layered lithium chromium oxide [R$\bar{3}$m], neutral V$_{O}$, under oxygen-rich conditions | r²SCAN+U | ΔE$_{f}$ 5.56 eV
La3Ga3V2O12 [Ia-3d], neutral Ga vacancy, Ga-rich | r2SCAN | ΔE$_{f}$ 1.71 eV